Calculated properties

HSE06 hybrid DFT predicts that Ar_i in greenockite (cadmium sulfide) (remark: a lower state may be missing; this method missed its lab check) has a single stable charge state of the dopant of 0.00 e. HSE06 hybrid DFT predicts that Sc_Al in Al4AsSb3 [P-43m] (alloy with an ordered atomic arrangement) has a single stable charge state of the dopant of 0.00 e. HSE06 hybrid DFT gives interstitial H near the interfaces of ZrO2 on an interfacial SiO2 layer on Si(001) (interface 2 (first one between SiO2 and ZrO2), 2.4 Å into a-ZrO2, bonded to 1 O (charge +1) or 2 Zr (charge -1)) (remark: one site in one model; not converged with the cell's size; this method missed its lab check) an ε(+1/-1) − E_VBM, Si of 0.73 eV, a CTL (+1/-1) depth below the Si CBM of 0.40 eV, an ε(+1/-1) − E_VBM, a-SiO2 of 4.19 eV, a thermodynamic transition level (+1/-1), energy below the conduction band minimum of amorphous SiO2 of 3.28 eV, an ε(+1/-1) − E_VBM, a-ZrO2 of 3.86 eV and a thermodynamic transition level (+1/-1), energy below the conduction band minimum of amorphous ZrO2 of 1.21 eV. BEEF-vdW on rev-vdW-DF2 geometries gives an ordered monolayer of the phosphonic acid C18H39O3P (R-PO(OH)2 → RPO3H* + ½ H2, R = octadecyl) on bare (0001)-oriented cobalt surface (3.17 molecules/nm², 1 per cell) (remark: not checked against measurements; uncertain by about 0.2 μB) a coating-induced spin moment change of the ferromagnetic slab of 0.1 μB per molecule.